{"compound": "sodium niobium oxide", "space_group": "R3c, #161", "expt.": "NaNbO3 (Pbcm): formation enthalpy = -1315.9 kJ/mol (298 K)", "method": "PBEsol", "ΔHf [eV/atom]": -2.61}
{"compound": "YScGa4N6", "space_group": "Cm", "method": "PBEsol", "electron effective mass m* [m_0]": 0.47}
{"compound": "YZn2", "space_group": "Fd-3m, #227", "system": "cell parameters taken from HfZn2", "method": "MACE-MPA-0 (machine-learned potential)", "longitudinal sound velocity vl (polycrystalline) [km s⁻¹]": 5.708, "transverse sound velocity vt of the polycrystalline aggregate [km s⁻¹]": 2.858, "Debye temperature from elastic wave velocities [K]": 375.5}
{"compound": "Ge5C3", "space_group": "P-43m", "system": "+1% uniaxial strain along [001]", "method": "PBE", "remark": "without LO-TO splitting", "top zone-centre optical mode [1/cm]": 592}
{"compound": "Ag3Zn3Ge2", "space_group": "Pmm2, #25", "system": "biaxially strained by +2.4% in the (001) plane", "method": "PBE", "atomic volume [Å³/atom]": 17.5}
{"compound": "InGaSe2", "space_group": "I222, #23", "system": "biaxially strained by +2% in the (001) plane", "method": "PET-MAD-S 1.6 (machine-learned potential)", "E_strained − E_unstrained [meV/atom]": 4.220, "half-trace of the in-plane stress tensor (compression negative) [GPa]": 1.236}
{"compound": "ruthenium aluminide", "space_group": "P-6m2, #187", "method": "SevenNet-l3i5 (machine-learned potential)", "remark": "without LO-TO splitting", "top zone-centre optical mode [1/cm]": 369}
{"compound": "Sc3Ni4Si4", "space_group": "Immm", "method": "PBE", "computed E_CBM − E_VBM over the mesh k-points only (may exceed the true Eg, taken as 0 if below 0.1 eV) [eV]": 0.00}
{"compound": "FePdNi6", "space_group": "P4/mmm, #123", "method": "PBEsol", "atomic volume [Å³/atom]": 11.0}
{"compound": "high-temperature clinoenstatite (magnesium metasilicate)", "expt.": "MgSiO3 (Pbca): formation enthalpy = -1546 kJ/mol (298 K)", "method": "r²SCAN", "remark": "doubtful: it includes the strain energy of another functional's geometry", "ΔHf [eV/atom]": -3.09}
{"compound": "fcc iron", "expt.": "ordered moment = 0.7 μB (γ (fcc), for Fe, approximate, metastable γ-Fe at low temperature)", "method": "r²SCAN", "remark": "not the ground state", "DOS near EF (about ±0.2 eV) [states/eV per atom]": 0.792, "mean Fermi speed [10⁵ m/s]": 4.482, "spin polarization around the Fermi energy [%]": -66.95, "highest spin moment of any atom [μB]": 2.904}
{"compound": "Ga4Se3S", "space_group": "P3m1, #156", "method": "rev-vdW-DF2", "reciprocal of the direction-averaged inverse hole effective mass [m_0]": 0.246}
{"compound": "ThIr2Si2", "space_group": "P4/nmm", "system": "+1.5% biaxial strain in the (001) plane", "method": "PBEsol", "atomic volume [Å³/atom]": 17.3}
{"compound": "Al3P2As", "space_group": "P3m1, #156", "method": "PBEsol", "ΔHf [eV/atom]": -0.52}
{"compound": "Ag2TaNbO6", "space_group": "R3, #146", "system": "cell parameters taken from Na2TaNbO6", "method": "LAK", "computed energy gap [eV]": 2.32}
{"compound": "TiRu3O8", "space_group": "C2/m, #12", "system": "-3% strain along [001], no Poisson relaxation", "method": "optB88-vdW", "computed energy gap [eV]": 0.00}